{"formula": "CdK2O2", "sg": "Pbcn, #60", "case": "vacant O site (Va(O))", "xc": "r2SCAN with HSE06 band edges", "remark": "further charges may be stable", "ε(2+/1+) − E_v [eV]": 1.04, "E_c − ε(2+/1+) [eV]": 1.69, "ε(1+/0) − E_v [eV]": 1.68, "E_c − ε(1+/0) [eV]": 1.05}
{"formula": "carbon", "sg": "Fd-3m, #227", "case": "Sn on a lattice site next to Si on a lattice site (Sn(C)–Si(C))", "xc": "hybrid DFT (HSE06)", "E_bind for Fermi level at the valence band maximum (energy cost of separating the pair) [eV]": -0.87, "E_bind for Fermi level in the middle of the gap (energy cost of separating the pair) [eV]": -3.44, "E_bind for neutral pair from neutral constituents (energy cost of separating the pair) [eV]": -3.44}